Simulation summary

LAK on r2SCAN geometries gives an O atom (bonded to 3 In and 1 Zn at 1.99 to 2.37 Å) (the higher in coupling of 2 such) in amorphous ternary oxide containing indium and zinc in a mole ratio of 5 to 1 (melt-quench model no. 6, without defects) (remark: such values missed their lab check; a learned potential made the glass; the sign means little, as η is near 1) a quadrupole coupling C_Q of ¹⁷O of 3.07 MHz.